Computed values

Within r2SCAN+rVV10, calcium mercury selenide (Ca2HgSe3) in Cc is found to have a binding energy of a hydrogen-like donor of 64.1 meV, an orbital radius of a hydrogen-like donor of 12.4 Å and a static permittivity that screens a point charge of 9.4.

Within r2SCAN+rVV10, bismuth tin selenide (Bi2SnSe4) in R-3m is found to have a binding energy of a hydrogen-like donor of 0.5 meV, an orbital radius of a hydrogen-like donor of 178.2 Å and a static permittivity that screens a point charge of 82.0.

Within r2SCAN+rVV10, magnesium cadmium sulfide (MgCd2S3) in Cmc21 is found to have a binding energy of a hydrogen-like donor of 54.8 meV, an orbital radius of a hydrogen-like donor of 16.9 Å and a static permittivity that screens a point charge of 7.8.

ordered Mg0.25Hg0.75Te in I-42m was studied in r2SCAN+rVV10, where its binding energy of a hydrogen-like donor equals 1.9 meV, its orbital radius of a hydrogen-like donor equals 217.7 Å and its static permittivity that screens a point charge equals 17.5.

rubidium gold selenide (RbAu3Se2) in P-3m1 was studied in r2SCAN+rVV10, where its binding energy of a hydrogen-like donor equals 55.7 meV, its orbital radius of a hydrogen-like donor equals 14.3 Å and its static permittivity that screens a point charge equals 9.3.

Within r2SCAN+rVV10, AgMgCdInTe4 in I-4 is found to have a binding energy of a hydrogen-like donor of 17.6 meV, an orbital radius of a hydrogen-like donor of 41.3 Å and a static permittivity that screens a point charge of 9.9.

Within r²SCAN, wurtsalt ZnZrN2 in P3m1 is found to have a binding energy of a hydrogen-like donor of 49.7 meV, an orbital radius of a hydrogen-like donor of 4.4 Å and a static permittivity that screens a point charge of 32.9.

ordered Ba0.8Sr0.2SnO3 in P4/mmm was studied in r²SCAN, where its binding energy of a hydrogen-like donor equals 7.1 meV, its orbital radius of a hydrogen-like donor equals 45.9 Å and its static permittivity that screens a point charge equals 22.3.